First-principles data

Ir₂SrO₅ [Pbcm] / r2SCAN+rVV10 (remark: the magnetic order is undecided) / net magnetization: 0.15 Bohr magnetons per atom
P₈O₁₇ [P2₁/m] / r2SCAN+rVV10 / atomic volume: 12.2 Å³/atom
Sc₂O₃ [Cm] / DFT (r2SCAN) / formation enthalpy: -3.74 eV atom⁻¹ [experiment: Sc2O3 (Ia-3): formation enthalpy -1910.6 kJ/mol]
Cs2AgScF6 [Fm-3m] / hybrid DFT (HSE06) / calculated band gap: 5.72 eV
AlMo4N5 [I-4] / DFT (r2SCAN) / atomic volume: 9.8 Å³/atom
LiCrB2O4F2 [C2/c] / r2SCAN+U / largest atomic magnetic moment: 2.40 Bohr magnetons / net magnetization: 0.00 T / energy change from FM to the most stable non-FM ordering: -29.4 meV per magnetic atom
BeCu₂O₃ [I4̄m2] / r2SCAN+U / mean altermagnetic band splitting: 0.367 eV
BaZrSeS2 [Pnma] / r2SCAN+rVV10 / bulk elastic modulus: 58 GPa
CoLaGeO₅ [P2₁2₁2₁], nonmagnetic calculation / r2SCAN+U+rVV10 / formation enthalpy: -2.35 eV atom⁻¹
rutile MgF₂ [P4₂/mnm], (100) face / DFT (r2SCAN) / surface energy γ: 0.88 J m⁻²
Fe₃ReY₂ [P6₃/mmc] / DFT (r2SCAN) / formation enthalpy: 0.03 eV atom⁻¹
Ge₆As₂Te₉ [R3m], (0001) face / r2SCAN+rVV10 / surface energy γ: 0.18 J m⁻²